[PET-OMAD-S (machine-learned potential)] Sc₄S₃N in Pm3̄m, no. 221 (remark: doubtful: the cell and its end members may not have kept one structure): mixing energy relative to ScS and ScN in the Fm3̄m structure = 200.3 meV per atom